DFT results

Crystal & Space group & expt. & Functional & Result \\
\hline
BaMg2P2 & P-3m1 & - & DFT-r2SCAN & formation enthalpy -1.13 eV atom⁻¹ \\
RbDyS2 & R-3m & - & r2SCAN+rVV10 & formation enthalpy -2.18 eV atom⁻¹ \\
Pt$_3$ScY$_2$ & Immm & - & PBEsol, fully quasi-harmonic & mean linear thermal expansion coefficient at room temperature (full QHA, PBEsol) 10.6 10⁻⁶/K \\
BaCu2GeP3 & P42/mmc & - & DFT-r2SCAN & magnetization M 0.00 μ_B/atom \\
lead bismuth oxyiodide (PbBiO$_2$I) & C2/m & - & r2SCAN+rVV10 & density 8.20 g cm⁻³; ΔE vs. competing phases 26 meV/atom; cohesive energy (E$_{coh}$) 3.80 eV atom⁻¹ \\
GaCuGeTe$_4$ & I$\bar{4}$ & - & r2SCAN+rVV10 & bulk elastic modulus 40 GPa \\
LAH (LiAlH$_4$) & C222$_1$ & LiAlH4 (P21/c): cohesive energy 1472.7 kJ/mol (298 K); LiAlH4 (phase not stated): density 0.917 g/cm³ (298 K, monoclinic) & DFT-r2SCAN & density 0.77 g cm⁻³; cohesive energy (E$_{coh}$) 2.60 eV atom⁻¹ \\
Al$_2$ReMoLi$_2$ & P4/nmm & - & DFT-r2SCAN & density 5.93 g cm⁻³; ΔE vs. competing phases 32 meV/atom; cohesive energy (E$_{coh}$) 4.12 eV atom⁻¹; N(E$_F$) 0.40 per eV per atom \\
Ti6In2N & P-3m1 & - & DFT-r2SCAN & density 6.00 g cm⁻³; cohesive energy (E$_{coh}$) 4.85 eV atom⁻¹; N(E$_F$) 0.59 per eV per atom \\
SrRa$_2$TeF$_4$ & P4/mmm & - & r2SCANh & cell volume per atom 24.0 Å³ per atom \\
AuCs$_2$BrCl$_6$ & C2/m & - & r2SCAN+rVV10 & magnetization M 0.00 μ_B/atom \\
FePS & Fdd2 & FePS (arsenopyrite type, P21/c): density 4.84 g/cm³ (298 K, X-ray density) & DFT-r2SCAN & density 4.97 g cm⁻³; ΔE vs. competing phases 31 meV/atom; cohesive energy (E$_{coh}$) 4.14 eV atom⁻¹ \\
MnCdO$_2$ & C2/m & - & r2SCAN+U & calculated E$_g$ (direct) 0.54 eV \\
EuZnSi & P63/mmc & - & the free ion's multiplets & free-ion μ$_{eff}$ of the f ion at room temperature 7.9 Bohr magnetons \\
SnUMnO$_6$ & P312 & - & r2SCAN+U & calculated bandgap energy 0.63 eV \\
Zn$_8$K$_3$Sb$_6$As$_2$ & I4/mmm & - & r2SCAN+rVV10 & calculated bandgap energy 0.00 eV \\
CrAl$_3$O$_6$ & P$\bar{1}$ & - & r2SCAN+U & density 4.31 g cm⁻³; ΔE vs. competing phases 14 meV/atom \\
Hf$_4$UN$_5$ & I4/m & - & DFT-r2SCAN & cell volume per atom 12.2 Å³ per atom \\
lead monoxide (PbO) & R3 & PbO (phase not stated): band gap 2.0 eV (indirect) & r2SCAN+rVV10 & calculated bandgap energy 2.70 eV \\
CaGeF$_6$ & P4$_2$/mcm & - & DFT-r2SCAN & formation enthalpy -3.27 eV atom⁻¹ \\
CsCa(NO2)3 & R3 & - & DFT-HSE06 & magnetization M 0.00 μ_B/atom \\
Mn$_2$Tl$_2$Cs$_5$F$_{11}$ & Amm2 & - & r2SCAN+U & cell volume per atom 21.6 Å³ per atom \\
Ca$_2$SrBr$_6$ & R$\bar{3}$ & - & DFT-HSE06 & calculated E$_g$ (direct) 5.71 eV \\
NbMo3O11 & Cm & - & DFT-r2SCAN & cell volume per atom 13.7 Å³ per atom \\